DFT results

1. wurtzite gallium(III) nitride [P63mc], (Ca_Ga–Ca_Ga) defect complex, lowest-energy configuration for each charge state: r²SCAN (remark: not checked against measurements) min eig(Pij), elastic dipole tensor, q = -1, EF − E_VBM = 0 (positive for expansion) 21.4 eV, intermediate principal value of the elastic dipole tensor (positive = expansive) for charge state -1, Fermi level at the VBM 29.5 eV, P1 in the -1 charge state for EF = Ev (elastic dipole principal values ordered P1 ≥ P2 ≥ P3, positive for dilatation of the crystal) 29.7 eV
2. θ-aluminum oxide [C2/m], (V_O–S_O) defect complex, in the lowest-lying minimum on its diffusion path: PBEsol (remark: not checked against measurements) algebraically smallest eigenvalue of Pij, the elastic dipole tensor, in the 0 charge state (positive if the crystal expands) 5.6 eV, P2 (q = 0), elastic dipole tensor eigenvalue with P1 ≤ P2 ≤ P3 (positive for expansion) 6.0 eV, P1 in the 0 charge state (elastic dipole principal values ordered P1 ≥ P2 ≥ P3, positive for dilatation of the crystal) 18.4 eV
3. monoclinic HfO2 [P21/c], N on O's site next to Sc on Hf's site, in its lowest form at each charge: DD-r²SCAN (remark: the pair may not be bound; not checked against measurements) min eig(Pij), elastic dipole tensor, q = -2, EF − E_VBM = 0 (positive for expansion) 1.3 eV, intermediate principal value of the elastic dipole tensor (positive = expansive) for charge state -2, Fermi level at the VBM 3.9 eV, P1 in the -2 charge state for EF = Ev (elastic dipole principal values ordered P1 ≥ P2 ≥ P3, positive for dilatation of the crystal) 12.2 eV
4. w-aluminum nitride, (Sc_Al–O_N) defect complex, lowest-energy configuration for each charge state: HSE06 (remark: not checked against measurements) min eig(Pij), elastic dipole tensor, q = +1, EF − E_VBM = 0 (positive for expansion) 4.6 eV, intermediate principal value of the elastic dipole tensor (positive = expansive) for charge state +1, Fermi level at the VBM 7.1 eV, P1 in the +1 charge state for EF = Ev (elastic dipole principal values ordered P1 ≥ P2 ≥ P3, positive for dilatation of the crystal) 9.9 eV
5. m-zirconium dioxide, (Nb_Zr–Ga_Zr) defect complex, lowest-energy configuration for each charge state: DD-r²SCAN (remark: the supercell may bias an open shell's anisotropy; not checked against measurements) min eig(Pij), elastic dipole tensor, q = -1, EF − E_VBM = 0 (positive for expansion) -15.1 eV, intermediate principal value of the elastic dipole tensor (positive = expansive) for charge state -1, Fermi level at the VBM -3.2 eV, P1 in the -1 charge state for EF = Ev (elastic dipole principal values ordered P1 ≥ P2 ≥ P3, positive for dilatation of the crystal) -1.3 eV